Crystal & Symmetry & Functional & Remark & Result \\
\hline
SrAg2Te2 & P-3m1 & HSE06 with spin–orbit coupling & - & conductivity-to-relaxation-time ratio (undoped, a direction, 900 K) 0.00025 ×10¹⁸ per Ω m s; σ$_{c}$/τ (undoped, 900 K) 0.00026 ×10¹⁸ per Ω m s \\
Hg2CdSeS2 & Cmc21 & r2SCAN with spin–orbit coupling & The undoped crystal's own electrons and holes change the coefficient by 10 μV/K or more up to 10¹⁹ per cm³ at 600 K and up to 10²⁰ at 900 K, and the second set's often at heavier doping and lower temperature too. Those values, of which some even have their sign reversed, hang on the gap, and on giving electrons and holes the same relaxation time. r2SCAN usually makes a gap too narrow. HSE06 gives these bands a gap of 0.79 eV & conductivity-to-relaxation-time ratio (undoped, a direction, 300 K) 0.0071 ×10¹⁸ per Ω m s; conductivity-to-relaxation-time ratio (undoped, a direction, 600 K) 0.25 ×10¹⁸ per Ω m s; conductivity-to-relaxation-time ratio (undoped, a direction, 900 K) 0.95 ×10¹⁸ per Ω m s; intrinsic b-axis conductivity normalised by the relaxation time τ at 300 K 0.0077 ×10¹⁸ per Ω m s; intrinsic b-axis conductivity normalised by the relaxation time τ at 600 K 0.27 ×10¹⁸ per Ω m s; intrinsic b-axis conductivity normalised by the relaxation time τ at 900 K 1.0 ×10¹⁸ per Ω m s \\
Ag2SnTeSe2 & Cmc21 & HSE06 with spin–orbit coupling & - & conductivity-to-relaxation-time ratio (undoped, a direction, 600 K) 0.0058 ×10¹⁸ per Ω m s; conductivity-to-relaxation-time ratio (undoped, a direction, 900 K) 0.081 ×10¹⁸ per Ω m s; intrinsic b-axis conductivity normalised by the relaxation time τ at 600 K 0.0068 ×10¹⁸ per Ω m s; intrinsic b-axis conductivity normalised by the relaxation time τ at 900 K 0.094 ×10¹⁸ per Ω m s; σ$_{c}$/τ (undoped, 600 K) 0.0080 ×10¹⁸ per Ω m s; σ$_{c}$/τ (undoped, 900 K) 0.11 ×10¹⁸ per Ω m s \\
lanthanum rhodate (LaRhO$_{3}$) & Pnma & r2SCAN with spin–orbit coupling & The undoped crystal's own electrons and holes change the coefficient by 10 μV/K or more up to 10¹⁸ per cm³ at 600 K and up to 10¹⁹ at 900 K, and the second set's often at heavier doping and lower temperature too. Those values, of which some even have their sign reversed, hang on the gap, and on giving electrons and holes the same relaxation time. r2SCAN usually makes a gap too narrow. HSE06 gives these bands a gap of 2.12 eV & conductivity-to-relaxation-time ratio (undoped, a direction, 600 K) 0.0037 ×10¹⁸ per Ω m s; conductivity-to-relaxation-time ratio (undoped, a direction, 900 K) 0.11 ×10¹⁸ per Ω m s; intrinsic b-axis conductivity normalised by the relaxation time τ at 600 K 0.0037 ×10¹⁸ per Ω m s; intrinsic b-axis conductivity normalised by the relaxation time τ at 900 K 0.10 ×10¹⁸ per Ω m s; σ$_{c}$/τ (undoped, 600 K) 0.0040 ×10¹⁸ per Ω m s; σ$_{c}$/τ (undoped, 900 K) 0.11 ×10¹⁸ per Ω m s \\
half-Heusler RhZrSb & - & r2SCAN with spin–orbit coupling & The undoped crystal's own electrons and holes change the coefficient by 10 μV/K or more up to 10¹⁸ per cm³ at 900 K, and the second set's often at heavier doping and lower temperature too. Those values hang on the gap, and on giving electrons and holes the same relaxation time. HSE06 gives these bands a gap of 1.49 eV & σ/τ (undoped, 600 K) 7.2e-05 ×10¹⁸ per Ω m s; σ/τ (undoped, 900 K) 0.0079 ×10¹⁸ per Ω m s \\
barium telluride (BaTe) & Pm$\bar{3}$m & r2SCAN with spin–orbit coupling & The undoped crystal's own electrons and holes change the coefficient by 10 μV/K or more up to 10¹⁸ per cm³ at 900 K, and the second set's often at heavier doping and lower temperature too. Those values hang on the gap, and on giving electrons and holes the same relaxation time. r2SCAN usually makes a gap too narrow. HSE06 gives these bands a gap of 1.42 eV & σ/τ (undoped, 600 K) 0.00017 ×10¹⁸ per Ω m s; σ/τ (undoped, 900 K) 0.012 ×10¹⁸ per Ω m s \\
copper(I) oxide (Cu$_{2}$O) & Imma & HSE06 with spin–orbit coupling & - & conductivity-to-relaxation-time ratio (undoped, a direction, 600 K) 0.0058 ×10¹⁸ per Ω m s; conductivity-to-relaxation-time ratio (undoped, a direction, 900 K) 0.15 ×10¹⁸ per Ω m s; intrinsic b-axis conductivity normalised by the relaxation time τ at 600 K 0.0047 ×10¹⁸ per Ω m s; intrinsic b-axis conductivity normalised by the relaxation time τ at 900 K 0.12 ×10¹⁸ per Ω m s; σ$_{c}$/τ (undoped, 600 K) 0.0013 ×10¹⁸ per Ω m s; σ$_{c}$/τ (undoped, 900 K) 0.035 ×10¹⁸ per Ω m s \\
Rh$_{5}$Mg$_{2}$GeB$_{2}$ & P4/mbm & r2SCAN with spin–orbit coupling & The undoped crystal's own electrons and holes change the coefficient by 10 μV/K or more up to 10²⁰ per cm³ at 300 K, up to 10²⁰ at 600 K and up to 10²¹ at 900 K, and the second set's often at heavier doping and lower temperature too. Those values hang on the overlap, and on giving electrons and holes the same relaxation time. r2SCAN can close a real gap & conductivity-to-relaxation-time ratio (undoped, a direction, 300 K) 120 ×10¹⁸ per Ω m s; conductivity-to-relaxation-time ratio (undoped, a direction, 600 K) 120 ×10¹⁸ per Ω m s; conductivity-to-relaxation-time ratio (undoped, a direction, 900 K) 120 ×10¹⁸ per Ω m s; σ$_{c}$/τ (undoped, 300 K) 220 ×10¹⁸ per Ω m s; σ$_{c}$/τ (undoped, 600 K) 230 ×10¹⁸ per Ω m s; σ$_{c}$/τ (undoped, 900 K) 240 ×10¹⁸ per Ω m s \\